M-type YTaO4, C_O (3-fold site), 12.5% C by GGA-PBEsol => net spin moment of the cell 2 μB
MnAgAl2 (P4/mmm), (110) surface, 3.9 Å film by r²SCAN => work function 4.3 eV
FeNb2S6 (Cm) by rVV10 => volume 19 Å³ per atom
Fe2ZrO5 (Cmcm, no. 63), neutral Zr_Fe, 48-atom cell by r²SCAN => mean outward shift of the defect site's first shell of neighbours 0.038 Å, largest shift of a host atom 0.097 Å
Zn25Cd2 (Cm, no. 8), far pair by r2SCAN+D3(BJ)+SOC (remark: doubtful: the cells may differ in a second way, such as a distortion that only some of them made, so their differences needn't come from the stated change) => density of states within about 0.4 eV of the Fermi level 0.205 states/eV per atom
CsCNSe (Pnma, no. 62), (100) surface plane, 12.1 Å film by SCAN+rVV10 (remark: doubtful: it includes the strain energy of another functional's geometry) => surface energy 0.2 J/m²
MnGaB (Cmmm, no. 65), (100) surface plane, 8.4 Å film by GGA-PBEsol => surface energy 2.4 J/m²
LaRhSiN (P4/nmm, no. 129) by GGA-PBEsol => lowest optical phonon at the zone centre (negative if imaginary) 100.2 cm⁻¹